DFT results

- GaIn3P4 (Pm, No. 6): DFT-r2SCAN B0 72 GPa
- SnTiCo2O6 (R3, No. 146): rigid-ion Morse (force field) B0 148 GPa